{"formula": "the reaction CH2N* → CH2* + N* on Mo(111)", "xc": "RPBE//rev-vdW-DF2", "activation energy from the adsorbed reactant [eV]": 0.85}
{"formula": "amorphous indium gallium zinc oxide with an atomic ratio of In:Ga:Zn = 1:1:2", "case": "O atom (bonded to 2 In and 2 Zn; 3.41 Å from the defect) at an O vacancy (charge 0; the missing O was bonded to 2 In and 2 Zn; nearest metals Zn at 1.7 Å, In at 2.0 Å, In at 2.1 Å, Zn at 2.4 Å and In at 3.2 Å)", "xc": "r2SCAN", "remark": "not checked against measurements; a learned potential made the glass; with the core hole its sign may differ", "O 1s XPS binding energy shift (initial-state approximation) referenced to the mean of all O sites in the defect-free film [eV]": 0.05, "initial-state contribution to the O 1s binding energy shift, referenced to the same atom with no defect present [eV]": -0.29}
{"formula": "wurtzite BeO", "sg": "P63mc", "case": "interstitial H, charge -1, no free-carrier scattering, 1e20 defects/cm³, 300 K, relaxation-time approximation", "xc": "PBEsol (partly with r²SCAN force constants) + T-matrix and Boltzmann transport", "remark": "the same calculation in r2SCAN missed its lab check on dopants that give free carriers; the defect's scattering is probably a little low", "phonon frequency at 50% thermal conductivity accumulation [THz]": 6.9, "phonon mean free path ℓ at which the normalised accumulated κ is 50% [nm]": 92}
{"formula": "Cu (111), bare", "case": "(2,4-dimethylpentadienyl)(ethylcyclopentadienyl)ruthenium adsorbed, 0.88 nm² surface unit cell", "xc": "rev-vdW-DF2//r²SCAN+rVV10", "remark": "this method missed its lab check on desorption; crowded by its periodic images", "molecular ΔE_ads (negative for binding) [eV]": -0.90}
{"formula": "O–P bond scission of PO* to O* + P* over the Al/Ir termination of IrAl(110)", "xc": "harmonic transition-state theory on RPBE//rev-vdW-DF2", "log10 of the forward rate constant in s⁻¹ at 200 °C": 5.5, "log10 of the forward rate constant in s⁻¹ at 300 °C": 6.8, "log10 of the forward rate constant in s⁻¹ at 400 °C": 7.8, "log10 of the site-normalized backward rate constant in s⁻¹ at unit coverages, 300 °C": 7.4}
{"formula": "bare alpha-Al2O3 (0001)", "case": "surface O atom (bonded to 2 Al, and to B of the adsorbate; 0.4 Å above the adsorbate-free surface's top heavy atom) beside intact adsorbed BCl3, surface concentration Γ = 0.73 nm⁻²", "xc": "r²SCAN+rVV10", "remark": "at best metastable, as a reacted form is lower; a bond of the surface opens", "shortest O-Al bond distance [Å]": 1.83, "maximum O–Al bond length [Å]": 1.99, "surface–adsorbate O–B bond length [Å]": 1.39}
{"formula": "SiMe3(OH) adsorbed on bare cubic TaN(100), distorted", "case": "coverage 0.65 per nm², intact", "xc": "r²SCAN+rVV10", "remark": "this method missed its lab check; the thin slab distorts; the surface is metastable, as it has a lower form; at best metastable, as a reacted form is lower in r2SCAN+rVV10", "adsorption energy (negative if bound) [eV]": -1.46}
{"formula": "R-stacked bilayer of trigonal prismatic WS2 with the top-layer anions directly above the bottom-layer metal atoms", "case": "site order bottom to top, uppercase = anion, E_ext = D/ε0 along +z (up), fixed ions, ΔV = V_vac(top) − V_vac(bottom), bare E_ext drop excluded", "xc": "rev-vdW-DF2", "remark": "not checked against measurements", "potential step ΔV under a vertical field of 2 V/nm [mV]": 2015.0}
{"formula": "amorphous ternary oxide containing indium and zinc in a mole ratio of 1 to 2", "case": "In atom (neighbours O at 2.11, 2.14, 2.16, 2.20, 2.22 and 2.28 Å; nearest metal Zn at 2.92 Å; 2.82 Å from the defect) at interstitial H (charge 0; as H on metal; nearest metals Zn at 1.7 Å, In at 2.0 Å, Zn at 2.3 Å, In at 2.8 Å and In at 2.9 Å)", "xc": "r2SCAN", "remark": "a learned potential made the glass; the structure isn't a minimum in HSE06; this method's Ga and In couplings were 30 to 70% too small in two measured radicals; the isotropic part lacks core polarization; this form is never the stable one in HSE06", "a_iso(¹¹⁵In) [MHz]": -40.4, "A_min(¹¹⁵In) (hyperfine principal value of smallest magnitude) [MHz]": -40.0, "¹¹⁵In hyperfine coupling tensor principal component (intermediate in magnitude) [MHz]": -40.3, "A_max(¹¹⁵In) (hyperfine principal value of largest magnitude) [MHz]": -41.1}
{"formula": "antiparallel SnS2 homobilayer switching from AbC AcB to AbC BaC stacking by interlayer sliding", "case": "vertical pressure Pz = 2 GPa, site labels in bottom-up order, uppercase anions", "xc": "r²SCAN+rVV10", "remark": "not checked against measurements", "monolayer C11^2D [N/m]": 81.4, "monolayer C12^2D [N/m]": 19.9}
{"formula": "aqueous SiH-O at a corner of the cage Si4O6, whose other corners bear H", "case": "before reaction begins at the bond denoted by the dash", "xc": "ωB97M-V/SMD//B3LYP-D4", "Si-O Wiberg bond order (bond to the leaving group)": 0.71, "partial charge on the central Si from IAO population analysis [e]": 1.65, "q_IAO(leaving O) [e]": -1.01, "highest occupied molecular orbital (HOMO) energy [eV]": -12.012, "energy of the lowest unoccupied molecular orbital (which may be diffuse) [eV]": 0.923}
{"formula": "Ru (0001), bare", "case": "reaction Hf(NMe2)4 → C8H23HfN4* + H* (by C-H scission; Hf(NMe2)4 = tetrakis(dimethylamido)hafnium) at a full inhibitor layer of trichloro(propyl)silane (bound by Si(nPr)Cl3 → SiC3H7Cl* + 2 Cl*; 1.3 per nm²), 1.57 nm² surface unit cell", "xc": "rev-vdW-DF2//r²SCAN+rVV10", "remark": "not checked against measurements", "saddle-point energy relative to the isolated reactants [eV]": -0.93, "Ea from the adsorbed state [eV]": 0.40, "ΔETS = ETS(with inhibitor) − ETS(without inhibitor), best site on each surface [eV]": 1.90, "ΔE_rxn (separated reactants → adsorbed products) [eV]": -1.72}